{"formula": "amorphous InGaZnO4", "case": "O atom (bonded to 1 In, 1 Ga and 1 Zn; 3.14 Å from the defect) at interstitial H (charge -1; as H on metal; nearest metals In at 1.9 Å, In at 2.0 Å, Zn at 3.3 Å, Zn at 3.3 Å and Ga at 3.3 Å)", "xc": "r²SCAN", "remark": "such values missed their lab check; a learned potential made the glass; usually not the lowest form at this charge", "¹⁷O quadrupole coupling constant (C_Q) [MHz]": 4.57, "asymmetry η_Q of the quadrupole coupling tensor": 0.77}